Simulation summary

We ran r2SCAN on cubic ordered ZnTe$_{0.25}$Se$_{0.75}$ [P-43m] and found that its Fröhlich coupling α of the electrons is 0.352, its binding of the electrons' large polaron is 10.3 meV, its mass of the electrons' large polaron is 0.135 mₑ, its Fröhlich coupling α of the holes is 0.76, its binding of the holes' large polaron is 22.5 meV and its mass of the holes' large polaron is 0.746 mₑ.